First-principles data

compound; case; method; remark; result
the aqueous cleavage of the Y-O bond of Y(OH)F(H2O)-OY(OH)2(H2O) (a cluster model of Y2O3) by HF2⁻; 3 further explicit waters, etchant at 1 mol/L, a path on which the metal first binds the new group; LC-ωPBE-D3(BJ)/SMD//B3LYP-D4; "this method missed its lab check; the change with temperature is unreliable; rough, as its top isn't a saddle; the metal has fewer neighbors than in many solids, so may react far more easily than its film; the metal may hold too few waters; ωB97M-V's barriers on metals are below measured ones; forms with a further bridge, which can be much lower, were left out"; lg(k/s⁻¹) per bond from Eyring theory at 80 °C and c(etchant) = 1 mol/L 6.9
reaction in which HF cleaves the Hf–N bond of Hf(OH)3-NHHf(OH)3, a model fragment of an oxidised hafnium nitride surface, in an aqueous medium; extra explicit waters: 3, etchant: 1 M, path: new group binds to the metal first; r2SCAN-D4/SMD//B3LYP-D4; "this method missed its lab check; the change with temperature is unreliable; rough, as its top isn't a saddle; the metal has fewer neighbors than in many solids, so may react far more easily than its film; the metal may hold too few waters; ωB97M-V's barriers on metals are below measured ones; forms with a further bridge, which can be much lower, were left out"; lg(k/s⁻¹) per bond from Eyring theory at 80 °C and c(etchant) = 1 mol/L 6.7
aqueous cleavage of the Si-Si bond of Si(OSiH3)(SiH3)(OH)-SiH3 (a cluster model of silicon with oxygen) by OH⁻; plus 3 explicit H2O, etchant conc. 1 M, proceeding associatively; PBE0-D3(BJ)/SMD//B3LYP-D4; "this method missed its lab check; the change with temperature is unreliable"; lg(k/s⁻¹) per bond from Eyring theory at 80 °C and c(etchant) = 1 mol/L 4.7
aqueous cleavage of the Si-As bond of Si(OH)3-AsH2 (a cluster model of arsenic-doped silicon) by HF; plus 3 explicit H2O, etchant conc. 1 M, proceeding associatively; r2SCAN-D4/SMD//B3LYP-D4; "this method missed its lab check; the change with temperature is unreliable"; lg(k/s⁻¹) per bond from Eyring theory at 80 °C and c(etchant) = 1 mol/L 3.3
the aqueous cleavage of the Si-O bond of Si(OSiH3)2F-OSiH3 (a cluster model of SiO2) by HF; 3 further explicit waters, etchant at 1 mol/L, associative path; ωB97M-V/C-PCM//B3LYP-D4; "this method missed its lab check; the change with temperature is unreliable"; lg(k/s⁻¹) per bond from Eyring theory at 80 °C and c(etchant) = 1 mol/L 3.5
hydrolytic cleavage of the silicon–oxygen bond of the SiO2 model compound Si(OSiH3)2Cl-OSiH3 facilitated by aqueous H3PO4; plus 3 explicit H2O, etchant conc. 1 M, proceeding associatively; PBE0-D3(BJ)/SMD//B3LYP-D4; "this method missed its lab check; the change with temperature is unreliable"; "lg(k/s⁻¹) per bond from Eyring theory at 80 °C and c(etchant) = 1 mol/L -0.4; lg(k/s⁻¹) per bond from Eyring theory at 160 °C and c(etchant) = 1 mol/L -0.2"
aqueous cleavage of the Si-Si bond of SiH(OSiH3)(SiH3)-SiH3 (a cluster model of silicon's native oxide) by water; pure water, 3 explicit water molecules added, via the associative pathway; r2SCAN-D4/SMD//B3LYP-D4; "this method missed its lab check; the change with temperature is unreliable"; "lg(k/s⁻¹) per bond from Eyring theory in pure H2O at 80 °C -3.7; lg(k/s⁻¹) per bond from Eyring theory in pure H2O at 160 °C -2.2"
aqueous cleavage of the Si-O bond of Si(CH3)3-OSi(OH)3 (a cluster model of a silylated oxide or low-k film) by HF2⁻ with NH4⁺; direct reaction with 1 M pre-associated etchant without forming an adduct, 3 extra explicit solvent waters; r2SCAN-D4/SMD//B3LYP-D4; "this method missed its lab check; the change with temperature is unreliable"; log10 k (Eyring, per bond, k in s⁻¹, 80 °C, 1 M preassociated etchant) 0.0
Si–Ge oxidation by Cl2(aq) in SiGe modeled as the Si(GeH3)(OH)2-GeH3 cluster; oxidation in a single elementary step, 1 molar etchant, 3 more waters included explicitly; r2SCAN-D4/SMD//B3LYP-D4; "this method missed its lab check; the change with temperature is unreliable; ωB97M-V's barriers for Ge and SiGe are far above those from measured etch rates"; lg(k/s⁻¹) per bond from Eyring theory at 80 °C and c(etchant) = 1 mol/L 5.1
NH2O⁻ attack on Si(SiH3)3-H (a cluster representing silicon) with Si–H cleavage in water; plus 3 explicit H2O, etchant conc. 1 M, proceeding associatively; LC-ωPBE-D3(BJ)/SMD//B3LYP-D4; "this method missed its lab check; the change with temperature is unreliable"; lg(k/s⁻¹) per bond from Eyring theory at 80 °C and c(etchant) = 1 mol/L -0.6
Si–N bond cleavage in the silicon nitride cluster model Si(OH)3-NHSiH3 by HF with H3PO4 in aqueous solution; explicit solvation by 3 extra waters, 1 molar etchant in preassociated form, associative channel; PBE0-D3(BJ)/SMD//B3LYP-D4; "this method missed its lab check; the change with temperature is unreliable; ωB97M-V's Si-N barriers are far below those from measured etch rates"; "log10 k (Eyring, per bond, k in s⁻¹, 80 °C, 1 M preassociated etchant) 4.7; log10 k (Eyring, per bond, k in s⁻¹, 160 °C, 1 M preassociated etchant) 4.2"
aqueous cleavage of the Si-Ge bond of SiH-Ge at a corner of a ten-atom cage cut from silicon and capped with H, as on a (111) face, with Si elsewhere (a cluster model of SiGe) by OH⁻; 3 additional explicit water molecules, 1 M etchant, direct pathway without adduct formation; PBE0-D3(BJ)/SMD//B3LYP-D4; "this method missed its lab check; the change with temperature is unreliable; ωB97M-V's barriers for Ge and SiGe are far above those from measured etch rates"; lg(k/s⁻¹) per bond from Eyring theory at 80 °C and c(etchant) = 1 mol/L 3.2
aqueous cleavage of the Si-O bond of Si(OSi(OH)3)F2-OSi(OH)3 (a cluster model of SiO2) by OH⁻; plus 3 explicit H2O, etchant conc. 1 M, proceeding associatively; ωB97M-V/C-PCM//B3LYP-D4; "this method missed its lab check; the change with temperature is unreliable"; lg(k/s⁻¹) per bond from Eyring theory at 80 °C and c(etchant) = 1 mol/L 5.8
aqueous reaction Si(OCH2CH3)3-OCH2CH3 + H3O⁺ (acid hydrolysis of the Si-O bond); plus 3 explicit H2O, etchant conc. 1 M, proceeding associatively; PBE0-D3(BJ)/SMD//B3LYP-D4; "this method missed its lab check; the change with temperature is unreliable; probably too high, as the hydronium must stay beside the bond"; "lg(k/s⁻¹) per bond from Eyring theory at 80 °C and c(etchant) = 1 mol/L -1.5; lg(k/s⁻¹) per bond from Eyring theory at 160 °C and c(etchant) = 1 mol/L -0.7"
Si–N bond cleavage in the silicon nitride cluster model Si(NH2)2(OH)-NHSiH3 by HF with HCl in aqueous solution; explicit solvation by 3 extra waters, 1 molar etchant in preassociated form, associative channel; LC-ωPBE-D3(BJ)/SMD//B3LYP-D4; "this method missed its lab check; the change with temperature is unreliable; probably overstates the barrier, as another protonated group would leave first; ωB97M-V's Si-N barriers are far below those from measured etch rates"; log10 k (Eyring, per bond, k in s⁻¹, 80 °C, 1 M preassociated etchant) 6.5
hydrolytic Si–F bond cleavage by aqueous acid (H3O⁺) in the Si(SiH3)3–F cluster model of halogen-etched Si; no further explicit waters, etchant at 1 mol/L, direct path with no adduct; LC-ωPBE-D3(BJ)/SMD//B3LYP-D4; "this method missed its lab check; the change with temperature is unreliable; with so few waters the separated reactants lie too high, so the etchant seems too reactive"; "lg(k/s⁻¹) per bond from Eyring theory at 80 °C and c(etchant) = 1 mol/L -15.9; lg(k/s⁻¹) per bond from Eyring theory at 160 °C and c(etchant) = 1 mol/L -11.6"